First-principles data

Within DFT (PBEsol), a substitutional silver impurity in V (No. 229) (on 1 of 54 sublattice sites) is found to have a DOS near E$_F$ (about ±0.4 eV) of 1.491 states/eV per atom.

A neutral hafnium-site vacancy in In$_5$FeHf (No. 47) (28-atom simulation cell) was studied in r2SCAN meta-GGA, where its DOS near E$_F$ (about ±0.4 eV) equals 0.393 states/eV per atom, its total magnetization of the cell equals 0.000 μB and its maximum site-projected spin moment equals 2.574 μB.

Within r2SCAN meta-GGA, Ti3Ta2NbRu6 (I4/mmm) is found to have a lattice parameter along the a axis of 4.398 angstrom and a c of 18.72 angstrom.

Within HSE06 hybrid DFT, Cu substituting for Mg in Mg2LaZn3 (P6/mmm) (1 in 12) is found to have a substitution energy of -0.15 eV.

Within PET-OMat-S+D3(BJ) (machine-learned potential), RhAsP (No. 4) is found to have a B$_0$ of 161 GPa.

Y$_4$AsSe$_3$ (No. 221) was studied in r2SCAN meta-GGA, where its DOS near E$_F$ (about ±0.4 eV) equals 0.438 states/eV per atom.

Neutral interstitial fluorine in CuBaAs (No. 194) (24-atom supercell, referenced to the pure elements) was studied in PET-MAD-S 1.6 (machine-learned potential), where its E$_{form}$ equals -4.03 eV.

Within PET-MAD-S 1.6 (machine-learned potential), Sr$_6$SiSn$_2$ (No. 189) (remark: without LO-TO splitting) is found to have a highest phonon wavenumber at q = 0 (without LO–TO splitting) of 199 cm⁻¹.